Calculated properties

Formula & Space group & expt. & Functional & Remark & E$_{f}$ [eV atom⁻¹] \\
\hline
Cs2GeCl3Br & I4mm & - & r²SCAN & - & -1.68 \\
Ag$_{2}$CeN$_{2}$ & P-3m1 & - & r²SCAN & - & -0.36 \\
Cd$_{2}$HgZn$_{2}$Se$_{5}$ & R3m & - & GGA-PBEsol & - & -0.50 \\
ZnSiO$_{3}$ & R3c & ZnSiO3 (phase not stated): formation enthalpy = -1260 kJ/mol, or -2.612 eV/atom (298 K) & mBEEF & - & -2.21 \\
SnCdSe2 & P3m1 & - & r²SCAN+rVV10 & - & -0.37 \\
W$_{2}$Ta$_{2}$S$_{5}$Te$_{3}$ & P3m1 & - & DFT-LDA & doubtful: it includes the strain energy of another functional's geometry & -0.72 \\
LaAuO$_{3}$ & Pm-3m & - & r²SCAN & - & -1.61 \\
Mn$_{4}$Ni$_{5}$ & I4/mmm & - & HSE & not the ground state & -0.19 \\